{"formula": "glassy La₀.₅₉Hf₀.₄₁O₁.₇₁", "xc": "r²SCAN", "remark": "a learned potential made the glass", "low-frequency dielectric constant": 23.4}
{"formula": "glassy Hf₀.₅₈Ge₀.₃Si₀.₁₂O₂", "xc": "r²SCAN", "remark": "a learned potential made the glass", "low-frequency dielectric constant": 12.2}
{"formula": "glassy Si₀.₈₄Na₀.₁₆O₁.₇₆", "xc": "r²SCAN", "remark": "a learned potential made the glass", "low-frequency dielectric constant": 4.30}
{"formula": "glassy silicon magnesium oxynitride (Mg/(Si+Mg) = 0.23, N/(N+O) = 0.68)", "xc": "r²SCAN", "remark": "a learned potential made the glass", "low-frequency dielectric constant": 8.73}
{"formula": "amorphous Si14Sb6Te80", "xc": "r²SCAN", "remark": "a learned potential made the glass", "low-frequency dielectric constant": 24.7}
{"formula": "amorphous Si80La20 oxynitride with 50% N", "xc": "r²SCAN", "remark": "a learned potential made the glass", "low-frequency dielectric constant": 10.6}
{"formula": "amorphous In77Zn16Ga7 oxide", "xc": "r²SCAN", "remark": "a learned potential made the glass", "low-frequency dielectric constant": 15.7}
{"formula": "glassy Si-N (42 at.% N, balance Si, 2.717 g/cc)", "xc": "r²SCAN", "remark": "a learned potential made the glass", "low-frequency dielectric constant": 11.1}
{"formula": "amorphous Al73Ta22Sc5 oxide", "xc": "r²SCAN", "remark": "a learned potential made the glass", "low-frequency dielectric constant": 10.8}
{"formula": "amorphous Si65H35 at 2.146 g/cm³", "xc": "r²SCAN", "remark": "a learned potential made the glass", "low-frequency dielectric constant": 12.9}
{"formula": "glassy In₀.₇₁Ga₀.₁₆Mg₀.₁₃O₁.₄₄", "xc": "r²SCAN", "remark": "a learned potential made the glass", "low-frequency dielectric constant": 15.0}
{"formula": "glassy hafnium zirconium oxide (Zr/(Hf+Zr) = 0.11)", "xc": "r²SCAN", "remark": "a learned potential made the glass", "low-frequency dielectric constant": 19.4}
{"formula": "amorphous In56Sn44 oxide", "xc": "r²SCAN", "remark": "a learned potential made the glass", "low-frequency dielectric constant": 15.1}
{"formula": "glassy Ta₀.₅₉W₀.₂₇Nb₀.₁₄O₂.₆₃", "xc": "r²SCAN", "remark": "a learned potential made the glass", "low-frequency dielectric constant": 20.1}
{"formula": "glassy silicon aluminum oxynitride (Al/(Si+Al) = 0.42, N/(N+O) = 0.18)", "xc": "r²SCAN", "remark": "a learned potential made the glass", "low-frequency dielectric constant": 6.16}
{"formula": "amorphous Hf51La29Sc20 oxynitride with 50% N", "xc": "r²SCAN", "remark": "a learned potential made the glass", "low-frequency dielectric constant": 24.9}